At the DD-PBE0 + transition-state theory with r2SCAN prefactors level, interstitial H in amorphous InGaZnO4 of low density (5.53 g/cm³) (168-atom sample no. 6) (remark: a learned potential made the glass; the activation energy is too high, to judge by measurements) shows a lg(D / cm² s⁻¹) at 100 °C for q = +1 of -19.9, a lg(D / cm² s⁻¹) at 200 °C for q = +1 of -16.4, a lg(D / cm² s⁻¹) at 300 °C for q = +1 of -14.0 and a lg(D / cm² s⁻¹) at 400 °C for q = +1 of -12.4.